First-principles data

compound, symmetry, case, method, result, measured
chalcopyrite AgGaSe₂, -, -, r2SCAN+rVV10 with independent particles and HSE06's gap, independent-particle electronic dielectric constant 7.22; spread in the absorption edge across light polarizations 0.27 eV; photovoltaic efficiency limit for an absorber thickness of 500 nm 28.1 %; absorption coefficient at 589 nm 4.88 per μm, electronic permittivity 6.8 (chalcopyrite)
Br₂NbO, Cm, "gap: HSE06, wavelength: 589, thickness: 500", r2SCAN with independent particles and HSE06's gap, independent-particle electronic dielectric constant 5.75, -